crystal	space group	system	method	remark	¹³⁹La A-tensor principal component (smallest in magnitude) [MHz]	intermediate-magnitude principal value of the ¹³⁹La hyperfine tensor [MHz]	lanthanum-139 principal hyperfine constant Azz (largest in magnitude) [MHz]
hexagonal La2O3	P-3m1	O_i, charge +1, spin 1/2, about Ci symmetry, nucleus: La with 7 O at 2.29 to 2.73 Å, 2.6 Å from the atom with the most spin, mean of 2 alike	HSE06	this charge is never the stable one; the isotropic part lacks core polarization	2.37	-7.90	-8.21